Computed values

r²SCAN predicts that the (001) surface of RaBaCuSi [Pmmn] has a specific surface energy of 0.3 J m-2. HSE (33% exact exchange) predicts that Zn-doped CuInSe2 (10^15 cm⁻³) grown at 350 °C with an anion share of 1 and a Cu share of 0.86 has an acceptor level measured from the valence-band edge of 0.0386 eV. r2SCAN predicts that Ge co-doped with Ga (10^20.4 cm⁻³) and Sn (10^20 cm⁻³) and grown at 900 °C has a decimal logarithm of the hole number density per cubic centimetre of 20.40 and an acceptor level measured from the valence-band edge of 0.00847 eV. GGA-PBE gives In2Ir [Fm-3m, cubic] a ρ of 10.61 g/cc, an energy relative to competing phases of -11 meV/atom, an atomisation energy per atom of 4.14 eV/atom and a total density of states (TDOS) at E_F of 0.53 per eV per atom.